DFT results

Formula & Case & Theory & Remark & log₁₀ of the rate of crossing the barrier from the gas, per free site, in s⁻¹, at p = 1 Torr and T = 400 °C & log₁₀ of the rate of crossing the barrier from the gas, per free site, in s⁻¹, at p = 1 Torr and T = 600 °C & log₁₀ of the rate of crossing the barrier from the gas, per free site, in s⁻¹, at p = 1 Torr and T = 800 °C & log₁₀ of the rate of crossing the barrier from the gas, per free site, in s⁻¹, at p = 1 Torr and T = 1000 °C & log10 of the rate constant in s⁻¹ from the adsorbed state at 400 °C & log10 of the rate constant in s⁻¹ from the adsorbed state at 600 °C \\
\hline
H-covered Si(001)-2×1 & reaction Si2H6(g) + H* → Si2H5* + H2(g) (exchange with a surface group; the molecule's Si atom gives one of its own H atoms to the leaving group, and takes the surface's) at a surface Si atom, 2.36 nm² cell & transition-state theory on HSE06-D3(BJ)//r²SCAN+rVV10 & not checked against measurements & -9.4 & -6.4 & -4.4 & -3.0 & -2.4 & 1.4 \\